Crystal, System, Functional, Remark, Base-10 logarithm of the uptake rate on Mo(110) relative to Si3N4 at 150 °C, Base-10 logarithm of the uptake rate on Mo(110) relative to Si3N4 at 250 °C, Base-10 logarithm of the uptake rate on Mo(110) relative to Si3N4 at 350 °C
pristine Mo(110) compared with an amorphous Si3N4 surface carrying 4.3 NH2 and 4.3 NH groups per nm², "initial uptake of Mo(CO)6 after the inhibitor hexafluoroacetylacetone (enol) (100 Pa; a full layer wherever it stays), precursor at 10 Pa", transition-state theory on optB88-vdW//r2SCAN+rVV10 (no better than guessing on published processes), "r2SCAN+rVV10 missed its lab check on sticking probabilities; first steps on ideal surfaces, not a film's selectivity; one patch of a glass that a learned potential made; the slab has a lower form; this approach missed its lab check on selectivity; uptake on Mo(110) is rough", -22.1, -18.2, -15.6